Computed values

Calculations on In₇N₂PAs₄ (space group Imm2) (under 1.5 GPa pressure) with optPBE-vdW yield a cell volume per atom of 24.4 Å3/atom.